Simulation summary

DFT-r2SCAN predicts that intermetallic CoRh5 in P2/m has an average volume of cobalt atoms by Bader partitioning of 10.4 Å³ and an average volume of rhodium atoms by Bader partitioning of 14.0 Å³.
DFT-r2SCAN gives the potassium sodium plutonium oxide KNa2Pu2O7 in Cmcm a heat of formation of -2.53 eV atom⁻¹.